1. Ta5Mo3 (P4/mmm), (110) surface, 6.8 Å film: GGA-PBEsol DOS within ~0.2 eV of EF 0.950 states/eV per atom